{"formula": "rhombohedral bismuth(III) selenide", "sg": "R-3m", "case": "Hf_Bi center", "xc": "a hydrogen-like model (on r2SCAN+rVV10's band mass)", "remark": "a hydrogen-like estimate", "HSE06 donor ionization energy [eV]": 0.00, "min(ET − EV, EC − ET) for the deepest defect level in HSE06 [eV]": 0.00}
{"formula": "orthorhombic Cu5Y3", "sg": "Cmcm", "xc": "r²SCAN", "crystal density [g/cm³]": 6.45, "signed distance to the hull of all other phases (positive above) [meV per atom]": 6, "E_coh [eV atom⁻¹]": 4.22, "Fermi-level density of states [per eV per atom]": 0.62}